Simulation summary

[PBEsol] Hf4O (R-3), neutral hafnium vacancy (V_Hf) (14-fold site), 30-site supercell (remark: doubtful): net spin moment of the cell = 0.215 μB, largest spin moment on one atom = 0.019 μB
[PBEsol] Zn5TiHf4 (110) surface (P4/mmm), slab thickness = 4.6 Å: work function = 4.30 eV
[PBEsol] MgTaRh2 (P4/mmm), (110) surface, 8.6 Å film: mean distance to the nearest neighbour = 2.634 Å, distance between the film's outermost nuclei = 6.905 Å, shortest distance between two atoms = 2.524 Å
[v2-sregTM] RhFe2Zr3 (P4/mmm): density of states within about 0.4 eV of the Fermi level = 0.658 states/eV per atom, spin polarisation near the Fermi level = 28.84 %, largest spin moment on one atom = 1.076 μB
[LDA] Al2ZnY3 (P4/mmm), neutral oxygen interstitial (O_i), relative to the pure elements, supercell of 24 atoms (remark: doubtful: it includes the strain energy of another functional's geometry): defect formation energy = -5.64 eV
[PBEsol] In3Hf5 (Cmmm), neutral indium vacancy (V_In) (next to 10 Hf and 2 In), 32-site supercell: density of states within about 0.4 eV of the Fermi level = 0.848 states/eV per atom
[PET-MAD-S 1.6 (machine-learned potential)] ScLaSe2 (11-20) surface (R-3m), slab thickness = 11.9 Å: surface energy = 0.98 J/m²
[r2SCAN] ZnRhSr2 (R3m), neutral zinc vacancy (V_Zn), relative to the pure elements, supercell of 28 atoms: defect formation energy = 1.48 eV
[PBEsol] PdRbCsSe2 (100) surface (Imm2), slab thickness = 3.8 Å (remark: doubtful: the gap is so narrow that the bands may be crossed or inverted): calculated smallest direct gap = 0.153 eV
[HSE06] Cr3Si-type Nb3Si, gold substituting for silicon (Au_Si), site fraction 1/8: substitution energy = 1.24 eV
[HSE06] InAg3Mg2 (010) surface (Cmmm), slab thickness = 6.9 Å: calculated band gap = 0.00 eV
[HSE06] CdZnIn4O8 (C2/m), neutral Li interstitial, 28-atom cell, from the pure elements (remark: doubtful: it includes the strain energy of another functional's geometry): defect formation energy = -0.57 eV
[PBEsol] Y3Zn2Si4 (C2/m), (010) surface, 8.1 Å film: surface energy = 1.42 J/m²
[r2SCAN] AlP3, (10-11) surface slab, roughly 10 Å in thickness, outermost Al sites occupied by Ga: electron affinity = 4.50 eV
[HSE06] Rh2YAs2 (P4/nmm): calculated band gap = 0.00 eV
[r2SCAN] LuLaNa6As4 (C2/m) (remark: doubtful: it includes the strain energy of another functional's geometry): energy of formation = -0.83 eV per atom
[HSE06] AuFe2Hf5 (I4/mcm), zirconium substituting for hafnium (Zr_Hf) (14-fold site), site fraction 1/20: density of states within about 0.4 eV of the Fermi level = 0.614 states/eV per atom
[HSE06+D3(BJ)] In3Ga5Se6S2 (Pm), Zn substituting for Ga (site 4 of 5), 1 in 10 (remark: doubtful: it includes the strain energy of another functional's geometry): substitution energy = 0.87 eV
[PBEsol] Mo2P3 (P-6m2), neutral phosphorus vacancy (V_P) (4-fold site), 35-site supercell: density of states within about 0.4 eV of the Fermi level = 0.307 states/eV per atom
[r2SCAN] AlGa3InP3As2 (C222): hole mass (harmonic mean over directions) = 0.207 m_e, energy of mixing from In4AlP3As2 and Ga4AlP3As2 in the I-4m2 structure = 11.52 meV/atom
[MS-PBEl] KP (100) surface (P2_12_12_1), slab thickness = 9.0 Å: calculated smallest direct gap = 0.284 eV
[SCAN+rVV10] CsH (10-10) surface (P6_3/mmc), slab thickness = 7.4 Å: ionization potential = 2.40 eV
[r2SCAN] Pb7F12Cl2 (P-6), neutral fluorine vacancy (V_F) (1-fold site), 42-site supercell: net spin moment of the cell = 1 μB, largest spin moment on one atom = 0.120 μB
[r2SCAN+D3(BJ)] Sb2Te5 (C2/m), free-standing 2D crystal, 1 monolayer: calculated smallest direct gap = 1.356 eV